Simulation summary

Crystal; Symmetry; System; Functional; net spin moment [μ_B/atom]
VBBiO; P4/nmm, No. 129; -; HSE; 0.5
ZrTaCrC; P-6m2; -; r²SCAN; 0.5
KMoBr₆; R3̄m, No. 166; lattice parameters set to RbMoBr₆ values; GGA-PBEsol; 0.1
Mn4SnSb3; P-6m2; spins parallel; mBEEF; 1.6
VAg3; Pm-3m; -; DFT-LDA; 0.8
Ca₂RuSbO₆; C2/m, No. 12; -; r²SCAN; 0.1
full-Heusler ZrCo2Ga; Fm-3m; +2% biaxial strain in the (001) plane; rMS-RPBEl; 0.3
TaFeIrNi; Pmmm, No. 47; -; r²SCAN; 0.5
MoCo₂Pt; P4/mmm, No. 123; -; optB86b-vdW+SOC; 0.1
Pd₆NiBi; P4/mmm, No. 123; -; PBEsol+SOC; 0.1
FeIr₄Ni₄; I4/mmm, No. 139; lattice parameters set to FeCo₄Ni₄ values; r²SCAN; 0.5
Sr₂Mn₄PbSi₃; Amm2, No. 38; -; GGA-PBEsol; 0.8
FePdNi; C2/m, No. 12; -; GGA-PBEsol; 1.2
AlNi₅; Cmmm, No. 65; -; rVV10; 0.2
FeSbO4; I41md; +2.4% biaxial strain in the (001) plane, other dimensions held; r2SCAN+rVV10; 0.0
Ir₄CoAl₅; P4/mmm, No. 123; -; MN15-L; 0.1